Simulation summary

Co₅Zn₄ (space group I4/mmm) by DFT-r2SCAN -> formation energy 0.0 eV per atom
Sr₃Pt₂P₄ (space group C2/m) by DFT-r2SCAN -> formation energy -1.2 eV per atom
Zn₂SnS₄ (space group I-42m) by DFT-r2SCAN -> formation energy -0.7 eV per atom
LiSc(CO₃)₂ (space group R-3) by DFT-r2SCAN -> formation energy -2.2 eV per atom